Simulation summary

crystal	symmetry	functional	formation energy [eV per atom]
Ti2MoVSi4	Pmmm	revTPSS	-0.50